Calculations on the (110) Rh3Te4 surface in #12 (7.6 Å thick) with PBEsol yield an average distance from each atom to its closest neighbor of 2.543 Å, a slab thickness d between the centres of the outermost atoms of 5.907 Å and a shortest interatomic distance d_min of 2.469 Å.

Calculations on the (010) surface of CoNiGeSi in Pmn21 (10.6 Å film) with PBE yield a surface energy σ of 2.04 J/m^2.

Calculations on a two-dimensional crystal of PtTiSe3Te with WC yield a calculated band gap of 0.00 eV.

Calculations on In2Si2O7 (indium pyrosilicate) in #12 with PBE0@PBE yield a calculated band gap of 5.47 eV.

Calculations on a sheet of SnMoS2Se2 in Pm (1 layer) with r2SCAN+rVV10 yield a density of electronic states g(E) within roughly 0.2 eV on either side of the Fermi level of 0.304 states/eV per atom.

With r2SCAN, we obtain for the (001) MoTiSi4 surface in #13 (11.8 Å thick) (remark: doubtful: it includes the strain energy of another functional's geometry) a surface energy σ of 1.84 J/m^2.

Calculations on Nb2Se3 in P21/m with PBE yield an enthalpy of formation of -0.87 eV per atom.

Calculations on MnSiSb2 in #156 with PBEsol yield a magnetic moment of 0.89 Bohr magnetons per atom.